MgYSn2 (I4/mmm), (1 0 0) slab, thickness t = 4.5 Å by r2SCAN => surface energy 0.71 J/m²
Ti2Ga5 (P4/mbm), (1 0 0) slab, thickness t = 4.5 Å by PBEsol => surface energy 1.74 J/m²
LaScNi2Sn2 (P-3m1), (10-10) slab, thickness t = 7.6 Å by PBEsol => surface energy 1.69 J/m²
Au3InGaSb (P21/m), (0 0 1) slab, thickness t = 8.1 Å by HSEsol (remark: doubtful: it includes the strain energy of another functional's geometry) => surface energy 0.68 J/m²